Relaxed structures from a DFT study of In at the Σ5 (001) twist grain boundary in bcc Mo

They can include metastable forms and reference structures, such as a clean host or a free molecule. Learned potentials proposed many of the starting structures, and made any amorphous part.

A periodic cell (InMo163), relaxed in r2SCAN with the first 32 atoms held:
164
Lattice="9.9636 0 0 0 9.9636 0 -1.9842 1.9842 26.1971" pbc="T T T"
Mo 8.542 0.077 0
Mo 5.398 1.915 0
Mo 3.56 5.059 0
Mo 0.416 6.897 0
Mo 2.547 2.244 0.391
Mo 6.412 4.729 0.389
Mo 7.529 7.226 0.391
Mo 1.431 9.711 0.389
Mo 3.637 0.346 1.726
Mo 0.344 1.646 1.73
Mo 8.619 5.328 1.726
Mo 5.326 6.629 1.73
Mo 7.367 2.426 1.924
Mo 4.48 3.487 1.946
Mo 1.596 4.55 1.923
Mo 2.384 7.408 1.924
Mo 9.462 8.469 1.946
Mo 6.578 9.532 1.923
Mo 4.986 2.981 24.251
Mo 1.066 5.079 24.274
Mo 3.925 5.868 24.273
Mo 0.004 7.963 24.251
Mo 6.049 10.062 24.274
Mo -1.057 10.85 24.273
Mo 1.845 2.138 24.471
Mo -1.837 3.827 24.467
Mo 6.827 7.12 24.471
Mo 3.145 8.81 24.467
Mo 6.228 4.914 25.808
Mo -1.239 6.03 25.807
Mo 1.246 9.896 25.808
Mo 3.743 11.012 25.807
Mo 8.488 0.496 3.413
Mo 5.455 1.498 3.404
Mo 2.482 2.453 3.395
Mo 9.463 3.487 3.405
Mo 6.479 4.522 3.392
Mo 3.504 5.477 3.414
Mo 0.475 6.48 3.409
Mo 7.466 7.433 3.395
Mo 4.481 8.468 3.402
Mo 1.496 9.504 3.392
Mo 3.484 0.487 4.938
Mo 0.491 1.505 4.946
Mo 8.469 5.472 4.947
Mo 5.476 6.486 4.939
Mo 7.468 2.493 4.979
Mo 4.479 3.486 4.995
Mo 1.494 4.483 4.99
Mo 2.487 7.469 4.985
Mo 9.466 8.469 4.998
Mo 6.48 9.465 4.991
Mo 5.472 1.497 6.521
Mo 2.488 2.494 6.542
Mo 9.463 3.483 6.542
Mo 6.468 4.489 6.534
Mo 0.487 6.474 6.544
Mo 7.469 7.471 6.538
Mo 4.484 8.47 6.524
Mo 1.488 9.468 6.539
Mo 8.469 10.455 6.544
Mo 3.482 5.483 6.552
Mo 0.482 1.492 8.098
Mo 7.475 2.491 8.095
Mo 4.475 3.485 8.134
Mo 1.486 4.491 8.146
Mo 8.454 5.489 8.105
Mo 5.474 6.473 8.087
Mo 2.496 7.471 8.108
Mo 6.481 9.465 8.135
Mo 3.474 10.464 8.084
Mo -0.491 8.454 8.153
Mo 5.45 1.546 9.58
Mo 4.496 8.459 9.629
Mo 2.475 2.53 9.702
Mo -0.495 3.482 9.687
Mo 6.453 4.488 9.674
Mo 3.479 5.429 9.705
Mo 0.508 6.473 9.671
Mo 7.496 7.496 9.693
Mo 1.474 9.464 9.678
Mo 8.468 10.413 9.692
Mo 0.489 1.486 11.146
Mo 5.497 6.475 11.142
Mo 7.559 2.516 11.173
Mo 8.365 5.383 11.174
Mo 2.627 7.542 11.169
Mo 3.346 10.407 11.167
Mo 4.663 3.32 11.375
Mo 1.32 4.657 11.375
Mo -0.287 8.27 11.379
In 6.123 9.791 11.601
Mo 2.415 2.76 12.695
Mo 3.559 5.204 12.697
Mo 7.47 7.668 12.737
Mo 8.608 10.189 12.728
Mo -0.388 3.023 13.119
Mo 6.381 4.925 13.105
Mo 1.382 9.91 13.142
Mo 4.645 7.922 13.239
Mo 6.764 2.1 13.53
Mo -0.734 5.891 13.481
Mo 1.786 7.037 13.469
Mo 4.164 10.942 13.519
Mo 1.161 4.841 14.836
Mo -0.112 8.084 14.841
Mo 4.84 3.135 14.852
Mo 6.099 9.851 14.856
Mo 1.929 1.902 15.034
Mo 7.987 3.983 15.046
Mo 4.052 6.066 15.039
Mo 6.941 6.877 15.024
Mo 3.004 8.964 15.039
Mo -0.925 11.042 15.028
Mo 6.945 1.987 16.517
Mo 0.004 3.006 16.518
Mo 2.996 3.981 16.521
Mo 5.994 4.959 16.527
Mo -0.947 5.977 16.507
Mo 1.966 6.968 16.507
Mo 4.985 7.989 16.53
Mo 7.979 8.961 16.491
Mo 1.012 9.936 16.524
Mo 4.025 10.958 16.521
Mo 2 1.985 18.103
Mo 4.98 2.99 18.057
Mo 7.982 3.98 18.106
Mo 1.012 4.976 18.056
Mo 3.995 5.979 18.096
Mo 6.983 6.966 18.098
Mo -0.003 7.969 18.05
Mo 2.996 8.963 18.107
Mo 5.996 9.959 18.054
Mo -0.987 10.957 18.091
Mo 6.978 1.99 19.649
Mo 1.998 6.973 19.646
Mo 7.978 8.96 19.644
Mo 0.005 2.986 19.657
Mo 2.996 3.978 19.655
Mo 5.99 4.975 19.663
Mo -0.989 5.975 19.654
Mo 4.989 7.968 19.66
Mo 1.006 9.956 19.664
Mo 3.992 10.955 19.657
Mo 4.989 2.986 21.201
Mo 1.003 4.982 21.207
Mo 3.992 5.97 21.216
Mo 0.006 7.967 21.2
Mo 5.986 9.964 21.208
Mo -0.99 10.951 21.213
Mo 1.989 1.989 21.256
Mo 7.988 3.977 21.257
Mo 6.973 6.971 21.254
Mo 3.007 8.96 21.257
Mo 6.978 2.007 22.783
Mo 0.005 2.983 22.791
Mo 2.998 3.958 22.789
Mo 6.023 4.982 22.804
Mo -1.027 5.967 22.801
Mo 1.996 6.989 22.783
Mo 4.988 7.966 22.793
Mo 7.98 8.94 22.785
Mo 1.04 9.962 22.804
Mo 3.953 10.949 22.8

A periodic cell (InMo163), relaxed in r2SCAN with the first 32 atoms held:
164
Lattice="9.9636 0 0 0 9.9636 0 -1.9842 1.9842 26.1971" pbc="T T T"
Mo 8.542 0.077 0
Mo 5.398 1.915 0
Mo 3.56 5.059 0
Mo 0.416 6.897 0
Mo 2.547 2.244 0.391
Mo 6.412 4.729 0.389
Mo 7.529 7.226 0.391
Mo 1.431 9.711 0.389
Mo 3.637 0.346 1.726
Mo 0.344 1.646 1.73
Mo 8.619 5.328 1.726
Mo 5.326 6.629 1.73
Mo 7.367 2.426 1.924
Mo 4.48 3.487 1.946
Mo 1.596 4.55 1.923
Mo 2.384 7.408 1.924
Mo 9.462 8.469 1.946
Mo 6.578 9.532 1.923
Mo 4.986 2.981 24.251
Mo 1.066 5.079 24.274
Mo 3.925 5.868 24.273
Mo 0.004 7.963 24.251
Mo 6.049 10.062 24.274
Mo -1.057 10.85 24.273
Mo 1.845 2.138 24.471
Mo -1.837 3.827 24.467
Mo 6.827 7.12 24.471
Mo 3.145 8.81 24.467
Mo 6.228 4.914 25.808
Mo -1.239 6.03 25.807
Mo 1.246 9.896 25.808
Mo 3.743 11.012 25.807
Mo 8.488 0.494 3.411
Mo 5.456 1.497 3.408
Mo 2.483 2.453 3.394
Mo 9.463 3.485 3.402
Mo 6.481 4.523 3.39
Mo 3.507 5.475 3.409
Mo 0.474 6.479 3.407
Mo 7.465 7.436 3.392
Mo 4.481 8.467 3.403
Mo 1.498 9.505 3.389
Mo 3.486 0.49 4.942
Mo 8.468 5.467 4.947
Mo 5.475 6.487 4.938
Mo 0.494 1.503 4.956
Mo 7.469 2.489 4.982
Mo 4.482 3.487 5
Mo 1.497 4.482 4.987
Mo 2.487 7.474 4.987
Mo 9.465 8.468 4.994
Mo 6.481 9.463 4.993
Mo 8.471 0.497 6.543
Mo 5.477 1.494 6.549
Mo 2.491 2.487 6.535
Mo -0.492 3.485 6.528
Mo 6.481 4.486 6.534
Mo 3.492 5.469 6.548
Mo 0.494 6.476 6.546
Mo 7.468 7.478 6.54
Mo 4.477 8.468 6.539
Mo 1.488 9.47 6.522
Mo 0.496 1.494 8.133
Mo 7.47 2.493 8.103
Mo 4.492 3.482 8.142
Mo 1.497 4.506 8.135
Mo 8.462 5.481 8.094
Mo 5.478 6.477 8.095
Mo 2.495 7.469 8.101
Mo -0.501 8.443 8.137
Mo 6.468 9.468 8.14
Mo 3.487 10.458 8.095
Mo -0.499 3.534 9.624
Mo 1.495 9.416 9.616
Mo 5.48 1.494 9.685
Mo 2.542 2.557 9.654
Mo 6.457 4.482 9.681
Mo 3.488 5.45 9.698
Mo 0.497 6.475 9.688
Mo 7.472 7.497 9.695
Mo 4.503 8.468 9.687
Mo 8.416 10.391 9.66
In 0.501 1.492 11.224
Mo 7.603 2.536 11.167
Mo 8.374 5.419 11.175
Mo 5.48 6.476 11.163
Mo 2.583 7.528 11.172
Mo 3.358 10.412 11.166
Mo 4.651 3.347 11.368
Mo 1.367 4.621 11.369
Mo -0.369 8.325 11.367
Mo 6.31 9.603 11.37
Mo 2.505 2.744 12.728
Mo 3.565 5.242 12.716
Mo 7.395 7.707 12.713
Mo 8.462 10.204 12.731
Mo 6.45 4.865 13.067
Mo 4.509 8.089 13.058
Mo -0.467 3.201 13.202
Mo 1.453 9.762 13.223
Mo 6.72 2.051 13.498
Mo -0.75 5.941 13.495
Mo 1.751 7.01 13.493
Mo 4.246 10.897 13.499
Mo 4.824 3.153 14.826
Mo 1.141 4.824 14.838
Mo -0.139 8.118 14.845
Mo 6.142 9.791 14.82
Mo 1.928 1.879 15.015
Mo 4.061 6.081 15.03
Mo 6.903 6.864 15.029
Mo -0.928 11.064 15.018
Mo 7.951 3.995 15.072
Mo 3.015 8.952 15.071
Mo 6.937 1.973 16.498
Mo -0.004 3.006 16.519
Mo 2.989 3.982 16.517
Mo 5.977 4.96 16.533
Mo -0.957 5.986 16.506
Mo 1.957 6.959 16.502
Mo 4.988 7.986 16.528
Mo 7.977 8.963 16.518
Mo 1.005 9.941 16.525
Mo 4.028 10.971 16.502
Mo 4.973 2.987 18.048
Mo 1.996 1.981 18.093
Mo 7.974 3.981 18.112
Mo 1.008 4.974 18.054
Mo 3.99 5.973 18.092
Mo 6.976 6.968 18.1
Mo -0.007 7.971 18.051
Mo 2.992 8.96 18.111
Mo 5.992 9.958 18.051
Mo -0.992 10.96 18.085
Mo 6.974 1.99 19.642
Mo 1.992 6.971 19.645
Mo 0.002 2.985 19.655
Mo 2.991 3.977 19.65
Mo 5.984 4.973 19.666
Mo -0.992 5.973 19.654
Mo 4.986 7.969 19.661
Mo 7.976 8.96 19.65
Mo 1.005 9.956 19.661
Mo 3.99 10.955 19.651
Mo 4.986 2.984 21.199
Mo 0.999 4.981 21.206
Mo 3.987 5.968 21.213
Mo 0.004 7.967 21.199
Mo 5.981 9.964 21.206
Mo -0.994 10.951 21.212
Mo 1.987 1.988 21.252
Mo 7.986 3.977 21.259
Mo 6.969 6.971 21.254
Mo 3.004 8.958 21.258
Mo 6.976 2.007 22.781
Mo 0.004 2.982 22.791
Mo 2.996 3.957 22.787
Mo 6.019 4.98 22.804
Mo -1.03 5.966 22.8
Mo 1.994 6.988 22.782
Mo 4.987 7.965 22.793
Mo 7.978 8.939 22.787
Mo 1.038 9.962 22.802
Mo 3.952 10.948 22.799

A slab (InMo163), relaxed in r2SCAN with the first 32 atoms held:
164
Lattice="9.9636 0 0 0 9.9636 0 0 0 38.3" pbc="T T F"
Mo 6.091 0.108 15.738
Mo 8.925 0.887 15.743
Mo 5.013 2.987 15.703
Mo 1.109 5.09 15.738
Mo 3.943 5.869 15.743
Mo 0.031 7.969 15.703
Mo 1.841 2.189 15.95
Mo 8.189 3.787 15.952
Mo 6.823 7.171 15.95
Mo 3.207 8.769 15.952
Mo 3.747 1.057 17.239
Mo 6.282 4.921 17.241
Mo 8.729 6.039 17.239
Mo 1.3 9.903 17.241
Mo 6.525 2.136 17.725
Mo 3.495 3.86 17.706
Mo 1.543 7.118 17.725
Mo 8.477 8.842 17.706
Mo 9.441 1.721 18.032
Mo 0.591 4.265 18.031
Mo 4.458 6.703 18.032
Mo 5.572 9.247 18.031
Mo 1.653 2.368 19.405
Mo 8.374 3.621 19.4
Mo 6.635 7.35 19.405
Mo 3.392 8.603 19.4
Mo 7.506 0.505 19.589
Mo 4.61 1.551 19.585
Mo 5.417 4.436 19.588
Mo 2.524 5.487 19.589
Mo 9.592 6.533 19.585
Mo 0.435 9.418 19.588
In 5.994 9.925 6.026
Mo 8.892 0.947 6.539
Mo 2.03 2.171 6.545
Mo 5.045 2.858 6.539
Mo 8.149 4.213 6.505
Mo 0.829 4.876 6.502
Mo 0.233 7.904 6.528
Mo 4.04 5.976 6.564
Mo 6.962 6.93 6.555
Mo 2.983 9.003 6.555
Mo 1.029 0.01 7.891
Mo 4.004 1.014 7.937
Mo 7.014 1.992 7.93
Mo 0.028 2.965 7.934
Mo 3.036 4.004 7.923
Mo 5.997 4.981 7.906
Mo 2.048 6.974 7.935
Mo 4.999 7.938 7.933
Mo 8.033 8.965 7.92
Mo 9.006 6.013 7.972
Mo 8.999 0.987 9.549
Mo 5.019 2.985 9.546
Mo 8 3.987 9.54
Mo 0.047 7.99 9.543
Mo 6.009 9.961 9.486
Mo 2.025 1.992 9.559
Mo 1.034 4.987 9.551
Mo 4.033 5.971 9.571
Mo 7.005 6.983 9.572
Mo 3.03 8.971 9.568
Mo 1.035 0.005 11.096
Mo 4.02 0.997 11.103
Mo 7.01 1.987 11.086
Mo 0.024 2.989 11.094
Mo 3.028 3.978 11.095
Mo 6.02 4.977 11.099
Mo 8.998 5.993 11.116
Mo 2.034 6.98 11.099
Mo 5.017 7.972 11.095
Mo 8.005 8.967 11.087
Mo 6.013 0.012 12.652
Mo 9.005 0.988 12.678
Mo 2.019 1.999 12.72
Mo 5.016 2.991 12.667
Mo 8.017 3.979 12.715
Mo 1.029 4.994 12.675
Mo 4.024 5.972 12.681
Mo 6.998 6.977 12.726
Mo 0.033 7.974 12.663
Mo 3.034 8.964 12.726
Mo 7.007 2.012 14.225
Mo 0.035 2.992 14.22
Mo 3.026 3.965 14.228
Mo 2.025 6.995 14.231
Mo 5.017 7.974 14.223
Mo 8.008 8.948 14.226
Mo 1.071 0.01 14.256
Mo 3.98 0.989 14.257
Mo 6.055 4.989 14.255
Mo 8.959 5.969 14.26
Mo 2.523 0.504 21.052
Mo 9.501 1.537 21.055
Mo 6.527 2.494 21.066
Mo 3.5 3.496 21.064
Mo 0.528 4.455 21.055
Mo 7.504 5.486 21.051
Mo 4.519 6.519 21.054
Mo 1.545 7.476 21.066
Mo 8.481 8.478 21.064
Mo 5.51 9.437 21.055
Mo 1.528 2.488 22.621
Mo 8.499 3.503 22.622
Mo 6.51 7.47 22.621
Mo 3.518 8.485 22.622
Mo 7.503 0.505 22.658
Mo 4.518 1.502 22.659
Mo 5.509 4.49 22.658
Mo 2.522 5.487 22.658
Mo 9.499 6.484 22.659
Mo 0.527 9.472 22.658
Mo 2.521 0.503 24.197
Mo 9.497 1.506 24.197
Mo 6.511 2.498 24.196
Mo 3.518 3.491 24.203
Mo 0.531 4.49 24.197
Mo 7.503 5.485 24.197
Mo 4.515 6.488 24.197
Mo 1.53 7.48 24.196
Mo 8.5 8.473 24.203
Mo 5.513 9.472 24.196
Mo 7.502 0.508 25.804
Mo 4.522 1.503 25.803
Mo 1.528 2.497 25.782
Mo 8.497 3.492 25.796
Mo 5.512 4.489 25.803
Mo 2.52 5.49 25.804
Mo 9.504 6.485 25.803
Mo 6.51 7.479 25.782
Mo 3.516 8.474 25.796
Mo 0.53 9.471 25.803
Mo 2.522 0.495 27.345
Mo 9.487 1.502 27.342
Mo 6.509 2.498 27.318
Mo 3.529 3.493 27.345
Mo 0.53 4.501 27.341
Mo 7.504 5.477 27.345
Mo 4.505 6.484 27.342
Mo 1.527 7.48 27.318
Mo 8.511 8.475 27.345
Mo 5.512 9.483 27.341
Mo 1.526 2.497 28.9
Mo 6.508 7.479 28.9
Mo 7.484 0.514 28.982
Mo 4.525 1.522 28.984
Mo 8.493 3.476 28.983
Mo 5.532 4.482 28.982
Mo 2.503 5.496 28.982
Mo 9.507 6.504 28.984
Mo 3.511 8.457 28.983
Mo 0.55 9.464 28.982
Mo 6.51 2.5 30.324
Mo 1.528 7.482 30.324
Mo 2.536 0.636 30.422
Mo 9.626 1.488 30.421
Mo 3.389 3.509 30.424
Mo 0.516 4.362 30.42
Mo 7.518 5.618 30.422
Mo 4.645 6.47 30.421
Mo 8.371 8.491 30.424
Mo 5.497 9.344 30.42
Mo 1.526 2.501 31.806
Mo 6.508 7.482 31.806

A slab (InMo163), relaxed in r2SCAN with the first 32 atoms held:
164
Lattice="9.9636 0 0 0 9.9636 0 0 0 38.3" pbc="T T F"
Mo 6.091 0.108 15.738
Mo 8.925 0.887 15.743
Mo 5.013 2.987 15.703
Mo 1.109 5.09 15.738
Mo 3.943 5.869 15.743
Mo 0.031 7.969 15.703
Mo 1.841 2.189 15.95
Mo 8.189 3.787 15.952
Mo 6.823 7.171 15.95
Mo 3.207 8.769 15.952
Mo 3.747 1.057 17.239
Mo 6.282 4.921 17.241
Mo 8.729 6.039 17.239
Mo 1.3 9.903 17.241
Mo 6.525 2.136 17.725
Mo 3.495 3.86 17.706
Mo 1.543 7.118 17.725
Mo 8.477 8.842 17.706
Mo 9.441 1.721 18.032
Mo 0.591 4.265 18.031
Mo 4.458 6.703 18.032
Mo 5.572 9.247 18.031
Mo 1.653 2.368 19.405
Mo 8.374 3.621 19.4
Mo 6.635 7.35 19.405
Mo 3.392 8.603 19.4
Mo 7.506 0.505 19.589
Mo 4.61 1.551 19.585
Mo 5.417 4.436 19.588
Mo 2.524 5.487 19.589
Mo 9.592 6.533 19.585
Mo 0.435 9.418 19.588
In 3.025 9.018 6.027
Mo 2.078 2.116 6.541
Mo 8.153 4.154 6.506
Mo 0.902 4.731 6.5
Mo 3.991 6.123 6.532
Mo 7.026 6.775 6.534
Mo 0.137 8.005 6.547
Mo 8.898 0.992 6.551
Mo 5.014 2.966 6.564
Mo 5.984 9.958 6.555
Mo 0.991 0.006 7.921
Mo 4.043 1.024 7.944
Mo 7.006 1.985 7.918
Mo 3.044 3.997 7.91
Mo 6 4.964 7.928
Mo 9.014 6 7.948
Mo 2.027 6.977 7.934
Mo 5.029 7.956 7.927
Mo 8.002 8.965 7.886
Mo 0.024 2.953 7.961
Mo 1.038 4.982 9.528
Mo 4.022 5.979 9.549
Mo 0.039 7.981 9.548
Mo 3.026 8.974 9.5
Mo 6.009 -0.001 9.556
Mo 8.991 0.977 9.557
Mo 2.029 1.988 9.567
Mo 5.012 2.99 9.564
Mo 8.002 3.981 9.559
Mo 7.01 6.978 9.553
Mo 4.015 0.997 11.108
Mo 7.003 1.992 11.095
Mo 0.034 2.975 11.104
Mo 3.025 3.987 11.089
Mo 6.017 4.987 11.105
Mo 9.01 5.978 11.108
Mo 2.027 6.986 11.088
Mo 5.011 7.971 11.088
Mo 8.006 8.959 11.084
Mo 1.036 9.961 11.101
Mo 6.011 0.008 12.678
Mo 9.005 0.984 12.675
Mo 2.017 1.997 12.726
Mo 5.015 2.986 12.669
Mo 8.016 3.981 12.722
Mo 1.029 4.993 12.667
Mo 4.022 5.967 12.675
Mo 6.997 6.977 12.718
Mo 0.034 7.971 12.668
Mo 3.033 8.959 12.701
Mo 7.006 2.012 14.229
Mo 0.034 2.989 14.225
Mo 3.026 3.965 14.225
Mo 2.025 6.994 14.225
Mo 5.014 7.97 14.219
Mo 8.007 8.945 14.225
Mo 1.071 0.007 14.257
Mo 3.979 0.986 14.258
Mo 6.053 4.992 14.257
Mo 8.96 5.967 14.257
Mo 2.522 0.504 21.051
Mo 9.5 1.537 21.054
Mo 6.526 2.494 21.066
Mo 3.499 3.496 21.064
Mo 0.528 4.455 21.054
Mo 7.504 5.486 21.051
Mo 4.519 6.519 21.055
Mo 1.544 7.476 21.066
Mo 8.481 8.478 21.064
Mo 5.51 9.437 21.055
Mo 1.528 2.488 22.621
Mo 8.499 3.503 22.622
Mo 6.51 7.47 22.621
Mo 3.518 8.485 22.622
Mo 7.503 0.505 22.658
Mo 4.517 1.502 22.658
Mo 5.509 4.49 22.658
Mo 2.521 5.487 22.658
Mo 9.499 6.484 22.658
Mo 0.527 9.472 22.658
Mo 2.521 0.503 24.197
Mo 9.496 1.507 24.197
Mo 6.511 2.498 24.196
Mo 3.518 3.492 24.203
Mo 0.531 4.49 24.196
Mo 7.503 5.485 24.197
Mo 4.514 6.488 24.197
Mo 1.529 7.48 24.196
Mo 8.499 8.473 24.203
Mo 5.513 9.472 24.196
Mo 7.502 0.509 25.804
Mo 4.522 1.503 25.803
Mo 1.528 2.498 25.782
Mo 8.497 3.493 25.795
Mo 5.511 4.489 25.802
Mo 2.52 5.49 25.804
Mo 9.504 6.485 25.803
Mo 6.51 7.479 25.782
Mo 3.515 8.475 25.796
Mo 0.529 9.471 25.802
Mo 2.521 0.496 27.344
Mo 9.487 1.503 27.342
Mo 6.509 2.498 27.317
Mo 3.529 3.494 27.345
Mo 0.53 4.502 27.341
Mo 7.503 5.478 27.344
Mo 4.505 6.484 27.342
Mo 1.527 7.48 27.317
Mo 8.511 8.476 27.345
Mo 5.512 9.483 27.341
Mo 1.526 2.497 28.899
Mo 6.508 7.479 28.9
Mo 7.484 0.515 28.982
Mo 4.525 1.523 28.984
Mo 8.492 3.476 28.983
Mo 5.531 4.482 28.982
Mo 2.502 5.497 28.982
Mo 9.507 6.505 28.984
Mo 3.51 8.458 28.983
Mo 0.549 9.464 28.982
Mo 6.509 2.501 30.324
Mo 1.528 7.482 30.324
Mo 2.536 0.636 30.422
Mo 9.626 1.489 30.421
Mo 3.388 3.51 30.424
Mo 0.515 4.363 30.42
Mo 7.518 5.618 30.422
Mo 4.644 6.47 30.421
Mo 8.37 8.492 30.424
Mo 5.497 9.345 30.42
Mo 1.526 2.501 31.806
Mo 6.507 7.483 31.806

A slab (InMo163), relaxed in r2SCAN with the first 32 atoms held:
164
Lattice="9.9636 0 0 0 9.9636 0 0 0 38.3" pbc="T T F"
Mo 6.091 0.108 15.738
Mo 8.925 0.887 15.743
Mo 5.013 2.987 15.703
Mo 1.109 5.09 15.738
Mo 3.943 5.869 15.743
Mo 0.031 7.969 15.703
Mo 1.841 2.189 15.95
Mo 8.189 3.787 15.952
Mo 6.823 7.171 15.95
Mo 3.207 8.769 15.952
Mo 3.747 1.057 17.239
Mo 6.282 4.921 17.241
Mo 8.729 6.039 17.239
Mo 1.3 9.903 17.241
Mo 6.525 2.136 17.725
Mo 3.495 3.86 17.706
Mo 1.543 7.118 17.725
Mo 8.477 8.842 17.706
Mo 9.441 1.721 18.032
Mo 0.591 4.265 18.031
Mo 4.458 6.703 18.032
Mo 5.572 9.247 18.031
Mo 1.653 2.368 19.405
Mo 8.374 3.621 19.4
Mo 6.635 7.35 19.405
Mo 3.392 8.603 19.4
Mo 7.506 0.505 19.589
Mo 4.61 1.551 19.585
Mo 5.417 4.436 19.588
Mo 2.524 5.487 19.589
Mo 9.592 6.533 19.585
Mo 0.435 9.418 19.588
In 2.02 2.038 6.026
Mo 1.073 5.122 6.534
Mo 7.104 7.176 6.505
Mo 9.871 7.718 6.499
Mo 2.998 9.112 6.536
Mo 6.068 9.75 6.52
Mo 9.084 1.03 6.551
Mo 4.957 2.98 6.557
Mo 7.931 3.976 6.56
Mo 4.066 5.951 6.563
Mo 1.031 0.002 7.934
Mo 4.03 0.985 7.933
Mo 7.007 2 7.889
Mo 9.956 2.998 7.915
Mo 3.045 4.013 7.939
Mo 6.012 4.976 7.922
Mo 2.045 6.99 7.905
Mo 5 7.955 7.928
Mo 8.99 5.942 7.962
Mo 8.024 8.991 7.954
Mo 6.011 0.008 9.537
Mo 2.028 2.006 9.5
Mo 0.045 7.969 9.525
Mo 9.008 1.005 9.556
Mo 5.014 2.988 9.551
Mo 7.993 3.97 9.574
Mo 1.031 4.981 9.553
Mo 4.017 5.976 9.565
Mo 7.005 6.974 9.56
Mo 3.023 8.972 9.56
Mo 1.037 0.008 11.099
Mo 4.009 1 11.101
Mo 7.005 1.993 11.086
Mo 0.034 2.989 11.088
Mo 3.024 3.985 11.095
Mo 6.013 4.98 11.106
Mo 8.998 5.968 11.114
Mo 2.026 6.984 11.087
Mo 5.016 7.98 11.096
Mo 8.02 8.966 11.1
Mo 6.01 0.009 12.67
Mo 9.002 0.989 12.679
Mo 2.018 1.997 12.7
Mo 5.015 2.992 12.668
Mo 8.017 3.978 12.724
Mo 1.028 4.995 12.676
Mo 4.019 5.968 12.679
Mo 6.998 6.979 12.722
Mo 0.032 7.974 12.658
Mo 3.033 8.963 12.723
Mo 7.007 2.011 14.226
Mo 0.035 2.99 14.219
Mo 3.025 3.965 14.229
Mo 2.025 6.995 14.224
Mo 5.018 7.973 14.222
Mo 8.009 8.946 14.229
Mo 1.072 0.01 14.255
Mo 3.977 0.988 14.256
Mo 6.052 4.989 14.259
Mo 8.961 5.968 14.261
Mo 2.523 0.504 21.051
Mo 9.501 1.536 21.055
Mo 6.527 2.494 21.066
Mo 3.5 3.496 21.064
Mo 0.528 4.455 21.054
Mo 7.504 5.486 21.051
Mo 4.519 6.518 21.054
Mo 1.545 7.475 21.066
Mo 8.481 8.478 21.064
Mo 5.51 9.437 21.055
Mo 1.528 2.488 22.622
Mo 8.499 3.503 22.622
Mo 6.51 7.47 22.621
Mo 3.518 8.485 22.622
Mo 7.503 0.505 22.658
Mo 4.517 1.502 22.659
Mo 5.509 4.49 22.658
Mo 2.522 5.487 22.658
Mo 9.499 6.484 22.659
Mo 0.527 9.472 22.658
Mo 2.521 0.503 24.197
Mo 9.496 1.506 24.197
Mo 6.511 2.498 24.196
Mo 3.518 3.491 24.203
Mo 0.531 4.49 24.197
Mo 7.503 5.485 24.197
Mo 4.515 6.488 24.197
Mo 1.53 7.48 24.196
Mo 8.499 8.473 24.203
Mo 5.513 9.472 24.196
Mo 7.502 0.508 25.804
Mo 4.522 1.503 25.803
Mo 1.528 2.497 25.782
Mo 8.497 3.493 25.796
Mo 5.511 4.489 25.803
Mo 2.52 5.49 25.804
Mo 9.504 6.485 25.803
Mo 6.51 7.479 25.782
Mo 3.515 8.474 25.796
Mo 0.53 9.471 25.803
Mo 2.521 0.495 27.345
Mo 9.487 1.502 27.342
Mo 6.509 2.498 27.318
Mo 3.529 3.493 27.345
Mo 0.53 4.501 27.342
Mo 7.503 5.477 27.345
Mo 4.505 6.484 27.342
Mo 1.527 7.48 27.317
Mo 8.511 8.475 27.345
Mo 5.512 9.483 27.341
Mo 1.526 2.497 28.9
Mo 6.508 7.479 28.9
Mo 7.484 0.515 28.982
Mo 4.525 1.522 28.984
Mo 8.492 3.476 28.983
Mo 5.531 4.482 28.982
Mo 2.502 5.496 28.982
Mo 9.507 6.504 28.984
Mo 3.51 8.458 28.983
Mo 0.549 9.464 28.982
Mo 6.51 2.5 30.324
Mo 1.528 7.482 30.324
Mo 2.535 0.636 30.422
Mo 9.626 1.488 30.421
Mo 3.388 3.51 30.424
Mo 0.515 4.362 30.42
Mo 7.517 5.618 30.422
Mo 4.644 6.47 30.421
Mo 8.37 8.491 30.424
Mo 5.497 9.344 30.42
Mo 1.525 2.501 31.806
Mo 6.508 7.482 31.806
